At the r2SCAN level, a Zn atom (bonded to 4 O at 1.90 to 2.02 Å) (the lower in coupling of 2 such) in amorphous mixed oxide of indium, gallium and zinc in the atomic proportions 2:1:3 (defect-free, quenched sample 3) (remark: such values missed their lab check; a learned potential made the glass) shows an electric quadrupole interaction constant C_Q(⁶⁷Zn) of -19.4 MHz and an electric-field-gradient (EFG) asymmetry η of 0.81.
At the HSE06 on r²SCAN geometries level, a Zn atom (neighbours O at 1.93, 1.99, 2.15 and 2.38 Å; H at 1.68 Å; nearest metal Zn at 2.62 Å; 1.68 Å from the defect) at an O vacancy holding two H (charge 0; as two H on metals; the missing O was bonded to 2 In and 2 Zn; nearest metals In at 2.1 Å, Zn at 2.2 Å, Zn at 2.4 Å, In at 2.8 Å and Zn at 3.0 Å) in amorphous In-Zn oxide (In:Zn = 1:2) (remark: such values missed their lab check; a learned potential made the glass; includes a lasting rearrangement of the glass) shows an electric quadrupole interaction constant C_Q(⁶⁷Zn) of -20.7 MHz and an electric-field-gradient (EFG) asymmetry η of 0.43.
According to r2SCAN, a Zn atom (neighbours O at 1.94, 1.96 and 1.97 Å; H at 1.64 Å; nearest metal Zn at 2.89 Å; 1.64 Å from the defect) at an O vacancy holding one H (charge -1; as H on metal; the missing O was bonded to 2 In and 2 Zn; nearest metals In at 1.6 Å, In at 2.0 Å, Zn at 2.1 Å, Zn at 3.2 Å and Zn at 3.5 Å) in amorphous In-Ga-Zn oxide (In:Ga:Zn = 5:1:3) (remark: such values missed their lab check; a learned potential made the glass; metals trap two of the electrons, and in HSE06 such forms are almost never as stable as charge +1) has an electric quadrupole interaction constant C_Q(⁶⁷Zn) of 10.4 MHz and an electric-field-gradient (EFG) asymmetry η of 0.24.
According to r2SCAN, a Zn atom (bonded to 4 O; 2.93 Å from the defect) at interstitial H (charge -1; as H on metal; nearest metals Zn at 1.7 Å, Zn at 1.7 Å, Zn at 2.9 Å, Zn at 3.1 Å and Zn at 3.2 Å) in indium zinc oxide (amorphous, 1 In per 5 Zn) (remark: such values missed their lab check; a learned potential made the glass; usually not the lowest form at this charge) has an electric quadrupole interaction constant C_Q(⁶⁷Zn) of -28.1 MHz and an electric-field-gradient (EFG) asymmetry η of 0.35.
At the HSE06 on r²SCAN geometries level, a Zn atom (bonded to 4 O; 3.53 Å from the defect) at interstitial H (charge +1; as a hydroxyl; nearest metals Ga at 2.4 Å, Ga at 2.5 Å, Ga at 2.6 Å, Zn at 2.9 Å and Zn at 3.1 Å) in gallium zinc oxide (amorphous, 1 Ga per 1 Zn) (remark: such values missed their lab check; a learned potential made the glass; includes a lasting rearrangement of the glass) shows an electric quadrupole interaction constant C_Q(⁶⁷Zn) of 22.7 MHz.
According to r2SCAN, a Zn atom (bonded to 4 O at 1.99 to 2.14 Å) in gallium zinc oxide (amorphous, 1 Ga per 5 Zn) (defect-free, quenched sample 5) (remark: such values missed their lab check; a learned potential made the glass) has an electric quadrupole interaction constant C_Q(⁶⁷Zn) of 19.4 MHz and an electric-field-gradient (EFG) asymmetry η of 0.34.
At the HSE06 on r²SCAN geometries level, a Zn atom (bonded to 4 O; 3.85 Å from the defect) at interstitial H (charge -1; as a hydroxyl; nearest metals Zn at 2.5 Å, Zn at 2.5 Å, Zn at 2.5 Å, Zn at 2.8 Å and Ga at 3.2 Å) in amorphous mixed oxide of indium, gallium and zinc in the atomic proportions 1:1:4 (remark: such values missed their lab check; a learned potential made the glass; it may ionize in a larger cell; metals trap two of the electrons, and in HSE06 such forms are almost never as stable as charge +1) shows an electric quadrupole interaction constant C_Q(⁶⁷Zn) of 21.2 MHz.
According to HSE06 on r²SCAN geometries, a Zn atom (bonded to 4 O at 1.90 to 2.13 Å) in gallium zinc oxide (amorphous, 1 Ga per 2 Zn) (defect-free, quenched sample 7) (remark: such values missed their lab check; a learned potential made the glass) has an electric quadrupole interaction constant C_Q(⁶⁷Zn) of 26.3 MHz.